Calculated properties

## gas-phase ion-pair formation e⁻ + EtCOOH → CH3CHC(O)OH⁺ + H⁻ + e⁻, parent molecule: propionic acid
r²SCAN-D4//ωB97X-D3(BJ) results
remark: not checked against measurements
0 K thermochemical threshold energy: 11.58 eV